According to HSE06 on r²SCAN geometries, lead interstitial in amorphous Si3N4 (+1 charge state, Fermi level at the middle of the gap, averaged over supercells using the most stable site in each) (remark: not checked against measurements; a learned potential made the glass; charge or spin leaves the guest in some cells; the guest binds to a flaw of the glass in some cells) has a solution energy (against a free Pb atom) of -0.09 eV.

At the r²SCAN molecular dynamics level, one impact of a neutral 8 eV He atom on W(100) without adsorbates (normally incident, aimed 0.93 Å from a top-layer W atom and 1.44 Å from one 1.5 Å deep, substrate temperature 0 K, depths relative to the highest substrate atom, negative above it) (remark: one trajectory, not a mean) shows a kinetic energy of the projectile (at 0.7 fs) of 7.97 eV, a kinetic energy of the projectile (at 4 fs) of 7.90 eV, a kinetic energy of the projectile (at 7.3 fs) of 7.72 eV, a kinetic energy of the projectile (at 10.7 fs) of 6.93 eV, a kinetic energy of the projectile (at 14.7 fs) of 3.13 eV and a kinetic energy of the projectile (at 15.4 fs) of 3.45 eV.